crystal & symmetry & system & functional & remark & result \\
\hline
GaMe3 adsorbed on hydroxylated monoclinic HfO2(-111), with 2.3 terminal OH and 2.3 bridging OH per nm² & - & coverage 0.76 per nm², intact & r²SCAN+rVV10 & not checked against measurements & energy of adsorption, negative when adsorption is favorable -1.34 eV \\
the Σ3 (55-1)/(117)[1-10] asymmetric tilt grain boundary in bcc Mo & - & - & RPBE & not checked against measurements & work of separation (W$_{sep}$) 4.34 J/m2 \\
amorphous InGaZnO4 & - & Zn atom (bonded to 5 O; to 4 O without the defect; 3.19 Å from the defect) at an O vacancy holding one H (charge +1; as H on metal; the missing O was bonded to 1 In, 2 Ga and 1 Zn; nearest metals Zn at 2.0 Å, Ga at 2.2 Å, In at 2.3 Å, Zn at 3.3 Å and Ga at 3.4 Å) & r2SCAN meta-GGA & such values missed their lab check; a learned potential made the glass; includes a lasting rearrangement of the glass & nuclear quadrupole coupling constant C_Q of ⁶⁷Zn 19.0 MHz; asymmetry parameter η of the electric field gradient tensor 0.76 \\
gaseous SO2Cl2⁻ & - & doublet, anion of: sulfuryl chloride & ωB97X-D3(BJ) & - & Hirshfeld partial charge on sulfur 0.40 e; partial charge per O atom (Hirshfeld) -0.33 e; partial charge per Cl atom (Hirshfeld) -0.36 e; Hirshfeld spin on S 0.26; Hirshfeld atomic spin population of each O 0.05; Hirshfeld atomic spin population of each Cl 0.32 \\
β-Ga2O3 (C2/m) with H on 1.67% of the O sites (9.5×10²⁰ cm⁻³) & - & periodic array of neutral dopants, site beside 3 Ga (1 of them tetrahedral), at the undoped r2SCAN lattice, site symmetry m, no spin-orbit coupling & TASK on r²SCAN geometries & the same calculation in HSE06 missed its lab check; another form is close in energy, and other methods may prefer it & computed change in the gap between the host-like VBM and CBM on doping 0.082 eV \\
gas-phase reaction Sn(NH2)2(NMe2)2 → Sn(NH2)(NMe2)2 + NH2 & - & - & ωB97M(2)//PBE0-D3(BJ) & not checked against measurements & bond-breaking enthalpy at 298 K 304.1 kJ/mol \\
clean ruthenium (0001) surface & - & reaction Ti(NMe2)4 → Ti(NMe2)3* + NMe2* (Ti(NMe2)4 = tetrakis(dimethylamido)titanium) at a full inhibitor layer of bis(dimethylamino)dimethylsilane (bound by SiMe2(NMe2)2 → SiC6H17N2* + ½ H2; 1.9 per nm²), 1.57 nm² surface unit cell & r²SCAN+rVV10 & not checked against measurements; a structure isn't fully relaxed; from a constrained structure, not a true saddle; the inhibitors move aside, over an unknown barrier & apparent activation energy relative to the separated reactants 2.14 eV; activation energy from the adsorbed state 2.83 eV; shift of the transition-state energy by the inhibitor, inhibited less uninhibited surface, each at its best site 5.13 eV \\
Al(CH$_3$)$_2$BrCl(a) → Al(CH$_3$)BrCl(a) + CH$_3$(a) at the Al-terminated Al$_3$Ti(110) surface & - & - & optB88-vdW//rev-vdW-DF2 & the same calculation in rev-vdW-DF2 missed its lab check & reaction barrier measured from the adsorbed reactant 0.97 eV \\
dissociation of adsorbed CCCH$_2$O into adsorbed CCCHO and H on Cu(111) & - & - & harmonic transition-state theory on rev-vdW-DF2 & this method missed its lab check on barriers & 200 °C forward rate constant, log10(k/s⁻¹) 3.5; 300 °C forward rate constant, log10(k/s⁻¹) 5.2; 400 °C forward rate constant, log10(k/s⁻¹) 6.5; common logarithm of the rate constant of the back reaction in s⁻¹ per site, at 300 °C and unit coverages 5.0 \\
gas-phase reaction CoCp(CO)2 → CoCp(CO) + CO & - & - & a collision-limit estimate on ωB97M(2)//PBE0-D3(BJ) with Lindemann falloff & not checked against measurements; far from the other functionals; the products need a change of spin & log10 of the upper limit to the rate constant in s⁻¹ at 300 °C in 100 Pa of N$_2$ -8.8 \\
SiO$_2$ in non-crystalline form & - & reaction Si-O + HF → Si-F + H-O of one molecule with one Si-O bond, single 1.63 Å bond picked for low TS energy, attacked Si 4-fold coordinated by O, leaving O 2-fold coordinated by Si, bond angle at that O 125° & r²SCAN+rVV10 & this method missed its lab check on reaction energies; a learned potential made the glass & Δ$_r$E relative to the infinitely separated molecule and glass, negative if exoergic -0.85 eV \\
Si & - & Cl substitutional, q = +1 & r²SCAN + T-matrix & not checked against measurements; rough, as its electronic state depends on the k-points; rough, as an atom is too loosely held to be harmonic; its structure depends on the supercell's size & ν$_{res}$ for phonon scattering 2.0 THz \\
bare NiAl(110) & - & surface Al atom (bonded to 6 Ni and 4 Al, and to O of the adsorbate; 0.1 Å above the adsorbate-free surface's top heavy atom) beside intact adsorbed NO, coverage 1.08 per nm² & RPBE ΔSCF on r²SCAN+rVV10 geometries & its lab check passed, but had no case like this & XPS chemical shift of Al 2p3/2 from the substrate component 0.60 eV \\
4H-SiC & P6$_3$mc, No. 186 & Mg-vacancy pair (Mg$_{\mathrm{Si}}$–Vac$_{\mathrm{C}}$), hk configuration, Si(h) and C(k) sites, total magnetic moment 1 μ_B for q = +1 and 0 μ_B for q = 0 & r2SCAN meta-GGA & - & configuration-coordinate difference ΔQ between the q = +1 and q = 0 equilibrium geometries 0.75 amu^½ Å; ΔR$_{max}$ between charge states +1 and 0 0.07 Å \\
NH$_2$/NH-terminated a-Si$_3$N$_4$ (4.3 NH$_2$ nm⁻², 4.3 NH nm⁻²) & - & etch step (*N)3Si(NH2) + H2O(g) → (*N)3Si(OH) + NH3(g) (H2O replacing NH2), initial d(Si-N) = 1.73, 1.73, 1.79, 1.79 Å at the reacting Si, 1.73 Å bond broken, cell area 1.16 nm² & r²SCAN+rVV10 & one patch of a glass that a learned potential made; one site of one small amorphous model; the surface is metastable, as it has a lower form & ΔZPE‡ (relative to the adsorbed state) -0.09 eV; change in zero-point energy from the separated reactants to the transition state 0.02 eV; zero-point contribution to the adsorption energy of the reactant 0.11 eV \\
an adlayer of atomic H on Si-terminated tetragonal WSi2(112) & - & 1.24 nm² cell & optB88-vdW//rev-vdW-DF2 & not checked against measurements; lies above a mixture of thinner and denser layers in rev-vdW-DF2 & average formation energy per adsorbed species at 14.5 per square nanometre, relative to H$_2$ in the gas phase -0.20 eV \\
thermal ALD of CoSi on Co/Si-terminated CoSi(100) from Co(acac)2, then SiCl4, then H2 & - & doses: 10 Pa for 2 s then 100 Pa for 10 s then 100 Pa for 10 s, with 5 s purges, acac: acetylacetonate & a mean-field microkinetic model on r²SCAN+rVV10//rev-vdW-DF2 (worse than guessing on published processes) & this model missed its lab check; growth from the precursor alone may be false; the model has no sink for the precursor's carbon, so any that stays limits growth; some by-products' volatility is assumed; the precursor may be bound too weakly, as this method favours another spin; the slab's lower magnetic state isn't used; no growth of CoSi, with solid SiC favoured; that may be false, as this functional puts deposition too far uphill & net growth per cycle of cobalt at a deposition temperature of 300 °C 0.00 atoms/nm²; net growth per cycle of silicon at a deposition temperature of 300 °C 0.00 atoms/nm² \\
amorphous MoO3 with 4.1 OH per nm² (a model of molybdenum's native oxide) & - & tricarbonyl(1,3-cyclohexadiene)ruthenium adsorbed, 1.46 nm² cell & transition-state theory on optB88-vdW//r²SCAN+rVV10 & not checked against measurements; an electron probably moves on adsorption; one patch of a glass that a learned potential made & Arrhenius desorption activation energy of the intact molecule at 250 °C 1.11 eV; log10 of the rate coefficient for molecular desorption in s⁻¹ at 150 °C 4.9; log10 of the rate coefficient for molecular desorption in s⁻¹ at 250 °C 7.4; log10 of the rate coefficient for molecular desorption in s⁻¹ at 350 °C 9.1; log10 of the rate coefficient for molecular desorption in s⁻¹ at 450 °C 10.4 \\
short-circuited Pt(111)/HfO$_2$(001)/Pt(111) capacitor with a polar Pca2_1 film & - & 8 cation planes thick, fcc Pt strained to fit the film, abrupt single-domain model, polarization counted from cubic fluorite, at the interface that the polarization points away from & r²SCAN+rVV10 & not checked against measurements; the electrode is strained by up to 6.2%; an electrode reconstructed & surface density of contacts between the film's O and the electrode's Pt 7.6 per nm²; minimum O(film)–Pt(electrode) interatomic distance d$_{min}$ 1.99 Å; average O(film)–Pt(electrode) bond length 2.00 Å; surface density of contacts between the film's Hf and the electrode's Pt 22.9 per nm²; minimum Hf(film)–Pt(electrode) interatomic distance d$_{min}$ 3.35 Å; average Hf(film)–Pt(electrode) bond length 3.53 Å \\
Si2ON2 & Cmc21 & B on N's site & DD-RSH-CAM & - & nearest-neighbour B–O distance, charge state +4 1.35 Å; magnitude of the B displacement from its lattice site for defect charge +4 1.68 Å; nearest-neighbour B–N distance, charge state +2 1.45 Å; magnitude of the B displacement from its lattice site for defect charge +2 0.50 Å; nearest-neighbour B–Si distance, charge state 0 1.89 Å; magnitude of the B displacement from its lattice site for defect charge 0 0.16 Å \\
an isolated pair of neutral Sc and Rb atoms & - & lowest electronic state found, classical scattering by the repulsive part of the potential, by centre-of-mass energy & scalar-relativistic LDA & not checked against measurements & transport cross section at 100 eV 4.28 Å²; transport cross section at 300 eV 2.52 Å²; transport cross section at 1000 eV 1.25 Å²; transport cross section at 3000 eV 0.604 Å² \\
gas-phase dissociation SiH2Et2⁺ → SiHEt2⁺ + H & - & - & ωB97M-V//ωB97X-D3(BJ) & not checked against measurements & fragmentation energy at 0 K 1.08 eV \\
N on O's site in amorphous In-Ga oxide (In:Ga = 1:2) & - & at an O site originally bonded to Ga at 1.90 Å, Ga at 1.90 Å, Ga at 1.97 Å, In at 2.54 Å & DD-PBE0 & a learned potential made the glass; not checked against measurements, and a related check on crystals missed; a single hole may be bound too weakly; one site in one model & (0/+1) CTL below the CBM 1.49 eV; (-1/0) CTL below the CBM 2.34 eV; (0/+1) CTL above the VBM 2.57 eV; (-1/0) CTL above the VBM 1.73 eV \\
a 5-layer stack of MoS2 in AbA BaB CbC BcB CbC stacking & - & sites lettered from the bottom, anions in capitals & DFT-LDA & not checked against measurements & Δz between the facing atomic planes of layers 1 and 2 (bottom layer = 1) 2.924 Å; Δz between the facing atomic planes of layers 2 and 3 (bottom layer = 1) 2.896 Å; Δz between the facing atomic planes of layers 3 and 4 (bottom layer = 1) 2.928 Å; Δz between the facing atomic planes of layers 4 and 5 (bottom layer = 1) 2.925 Å \\
thermal ALD of RuSi on Ru/Si-terminated CsCl-type RuSi(110) from Ru(Me-amd)2(CO)2, then SiH4 & - & doses: 10 Pa for 2 s then 100 Pa for 10 s, with 5 s purges, Me-amd: N,N'-dimethylacetamidinate & a mean-field microkinetic model on optB88-vdW//rev-vdW-DF2 (worse than guessing on published processes) & this model missed its lab check; growth from the precursor alone may be false; the model has no sink for the precursor's carbon, so any that stays limits growth; no growth of RuSi, with solid Si3N4 favoured; that may be false, as this functional puts deposition too far uphill; not yet steady & net growth per cycle of ruthenium at a deposition temperature of 200 °C 0.00 atoms/nm²; net growth per cycle of silicon at a deposition temperature of 200 °C 0.0052 atoms/nm²; net growth per cycle of ruthenium at a deposition temperature of 300 °C 0.0086 atoms/nm²; net growth per cycle of silicon at a deposition temperature of 300 °C 0.013 atoms/nm² \\
the reaction Al(C2H5)(acac)* → Al(C2H5)* + acac* on Al/Ir-terminated IrAl(110) & - & acac: acetylacetonate & rev-vdW-DF2 & this method missed its lab check; the saddle has no imaginary mode on a rigid slab; the surface itself rearranges; a much lower path may exist & reaction barrier measured from the adsorbed reactant 1.38 eV \\
gas-phase DEA channel HOCH$_2$CH$_2$OH + e⁻ → HOCHCH$_2$OH⁻ (as loosely bound fragments) + H & - & parent molecule: ethylene glycol & ωB97M-V//ωB97X-D3(BJ) & not checked against measurements & thermodynamic threshold energy at 0 K 1.34 eV \\
amorphous In-Ga-Zn oxide (In:Ga:Zn = 3:1:1) & - & O atom (bonded to 3 In and 1 Ga; 3.16 Å from the defect) at an O vacancy (charge +2; the missing O was bonded to 2 In and 1 Ga; nearest metals Ga at 1.9 Å, In at 2.2 Å, In at 2.2 Å, In at 3.4 Å and In at 3.8 Å) & LAK on r²SCAN geometries & such values missed their lab check; a learned potential made the glass; includes a lasting rearrangement of the glass & ¹⁷O NMR quadrupolar coupling parameter C_Q -1.52 MHz \\
GaN & - & substitutional Mg impurity at the Ga site, charge 0, spin 1/2, about C1 symmetry, nucleus: Ga with 4 N at 1.94 to 1.95 Å, 4.85 Å from the atom with the most spin & DD-PBE0 on HSE06 geometries & may not be the lowest state of this charge; the cell is far too small for this state & ⁶⁹Ga quadrupolar coupling constant C$_Q$ 2.36 MHz; site spin magnetisation (Voronoi-cell integration) -0.001 electrons \\
a free-standing (-201) film of 6 cation layers cut from β (C2/m) Ga2O3 & - & indexed on a 12.2 × 3.0 × 5.8 Å cell, 2×1 cell, with 4 H2O taken up on each face per 45 Å² cell & r²SCAN+rVV10 & the same calculation in HSE06 missed its lab check; some molecules are loosely bound and turn easily; sensitive to the arrangement of H; the k-mesh can miss a band edge & mean bulk-based ionization potential (IP) of the top and bottom surfaces 7.11 eV \\
am-Al$_2$O$_3$ with a surface OH concentration of 7.2 per nm² & - & O atom (bonded to O and Al of the surface; accepting an H bond from O) of adsorbed atomic O, at a coverage of 0.90/nm² & r²SCAN ΔSCF on r²SCAN+rVV10 geometries & not checked against measurements; one small patch, and a learned potential made the glass; the surface is metastable, as it has a lower form; at best metastable, as a reacted form is lower; a bond of the surface opens & initial-state contribution to the O 1s core-level shift relative to O bonded to 2 H in gas-phase H$_2$O 1.05 eV \\
N dangling bond (backed by three Ga) with added H near the interface of Al2O3 on GaN(0001) & - & 1.2 Å from the Al$_2$O$_3$/N-face GaN(000$\bar{1}$) interface (interface 2), on the GaN side & HSE06 hybrid DFT & one site in one model; a lower structure may be missing; not checked against measurements & energy released on binding a free H atom, with the defect in charge state 0 both before and after 4.81 eV; binding energy (BE) relative to gas-phase atomic H (E$_F$ − E$_{VBM}$ = 0 in GaN, positive means bound) 4.81 eV; energy gain on capture of a neutral H atom from vacuum (Fermi level at the centre of the GaN gap, positive if exothermic) 4.48 eV; binding energy with respect to free atomic hydrogen for a Fermi level at the GaN conduction-band edge (positive means favourable) 2.88 eV \\